| formula | symmetry | system | functional | remark | result |
|---|---|---|---|---|---|
| orthorhombic B2CoFeNi2(110) surface | Fmm2 | slab thickness = 7.3 Å | DFT (LDA) | - | density of electronic states g(E) within roughly 0.2 eV on either side of the Fermi level 0.999 states/eV per atom; spin polarisation near the Fermi level -45.16 %; max. atomic spin moment ms 2.512 μ_B |
| tetragonal LaMgSi(110) surface | I41md | slab thickness = 7.7 Å | DFT-PBEsol | - | density of electronic states g(E) within roughly 0.2 eV on either side of the Fermi level 0.665 states/eV per atom |
| hexagonal CrMo3N4(11-20) surface | P-6m2 | slab thickness = 4.2 Å | DFT-r2SCAN | doubtful | density of electronic states g(E) within roughly 0.2 eV on either side of the Fermi level 0.414 states/eV per atom |
| tetragonal BaFe2P2(100) surface | I4/mmm | slab thickness = 7.6 Å | revPBE | doubtful | density of electronic states g(E) within roughly 0.2 eV on either side of the Fermi level 1.222 states/eV per atom |
| rhombohedral CHf2O(10-10) surface | R-3m | slab thickness = 5.6 Å | DFT-PBE | - | density of electronic states g(E) within roughly 0.2 eV on either side of the Fermi level 0.495 states/eV per atom |
| Ni3Sn | P63/mmc | (0001) surface, 8.4 Å film | DFT-r2SCAN | doubtful | density of electronic states g(E) within roughly 0.2 eV on either side of the Fermi level 0.871 states/eV per atom |
| PdNiSi2 | P21/m | (110) surface, 8.6 Å film | DFT-PBEsol | - | density of electronic states g(E) within roughly 0.2 eV on either side of the Fermi level 0.330 states/eV per atom |
| NiZn | - | (110) film, about 8 Å thick | DFT-PBE | - | density of electronic states g(E) within roughly 0.2 eV on either side of the Fermi level 0.485 states/eV per atom |